Computed values

orthorhombic Ba-Ir-Au compound Ba2IrAu2 (Cmcm) / r2SCAN / shear modulus: 14 GPa / Young's modulus: 39 GPa
orthorhombic Y-Hf-W-Re compound YHf2WRe5 (Cmcm) / r2SCAN / shear modulus: 74 GPa / Young's modulus: 200 GPa
BaMnP2O7 (P-1) / r2SCAN+U / shear modulus: 28 GPa / Young's modulus: 72 GPa
orthorhombic Li2HgCl4 (lithium mercury chloride) (Cmmm) / r2SCAN+rVV10 / shear modulus: 13 GPa / Young's modulus: 34 GPa
tetragonal Ca-Sc-Sn compound Ca4ScSn3 (I4/mcm) / r2SCAN / shear modulus: 22 GPa / Young's modulus: 56 GPa
orthorhombic Gd3Si2O8Br (Ima2) / r2SCAN / shear modulus: 53 GPa / Young's modulus: 137 GPa
β-lead(II) fluoride / r2SCAN+rVV10 / shear modulus: 25 GPa / Young's modulus: 67 GPa [experimental value: shear modulus = 22.43 GPa (fluorite, 298 K, Hill average of single-crystal elastic constants, resonance), Young's modulus = 60.6 GPa (β)]
orthorhombic Ba2La8Al2BiO3Te (Cmmm) / r2SCAN+rVV10 / shear modulus: 31 GPa / Young's modulus: 79 GPa
cubic Yb3Ga2Si3O12 (Ia-3d) / r2SCAN / shear modulus: 84 GPa / Young's modulus: 213 GPa
orthorhombic KLiCdTe2 (potassium lithium cadmium telluride) (Cmc2_1) / r2SCAN+rVV10 / shear modulus: 9 GPa / Young's modulus: 25 GPa
rhombohedral silver antimony telluride (R3m) / r2SCAN+rVV10 / shear modulus: 8 GPa / Young's modulus: 23 GPa
orthorhombic La-Sn compound LaSn (Pnma) / r2SCAN / shear modulus: 36 GPa / Young's modulus: 89 GPa
monoclinic V-Ni-Cu-Zn compound V3Ni9Cu3Zn (P2_1/m) / r2SCAN / shear modulus: 85 GPa / Young's modulus: 225 GPa
monoclinic ordered W0.5Mo0.5O3 (P2_1/m) / r2SCAN+U / shear modulus: 43 GPa / Young's modulus: 101 GPa
tetragonal Mn2Co2GeSi (P4mm) / r2SCAN / shear modulus: 60 GPa / Young's modulus: 155 GPa
Ba9Ca3La4Fe8O30 (P1) / r2SCAN+U / shear modulus: 50 GPa / Young's modulus: 128 GPa
orthorhombic Ta-W compound TaW3 (Immm) / r2SCAN / shear modulus: 131 GPa / Young's modulus: 342 GPa
hexagonal calcium cyanamide (P6_3/mmc) / r2SCAN+rVV10 / shear modulus: 15 GPa / Young's modulus: 43 GPa
tetragonal cobalt ferrite (P4_122) / r2SCAN+U / shear modulus: 72 GPa / Young's modulus: 193 GPa
monoclinic CsB2C4N (C2/c) / r2SCAN+rVV10 / shear modulus: 57 GPa / Young's modulus: 145 GPa
orthorhombic Ac-Ni-Zn compound AcNiZn (Pnma) / r2SCAN / shear modulus: 19 GPa / Young's modulus: 51 GPa
orthorhombic Mg3CdV4F16 (magnesium cadmium vanadium fluoride) (Cmmm) / r2SCAN+U / shear modulus: 36 GPa / Young's modulus: 96 GPa
tetragonal KTh2O2 (potassium thorium oxide) (I4/mmm) / r2SCAN+rVV10 / shear modulus: 15 GPa / Young's modulus: 37 GPa
hexagonal ordered Ta0.5Nb0.5N (P-6m2) / r2SCAN / shear modulus: 244 GPa / Young's modulus: 592 GPa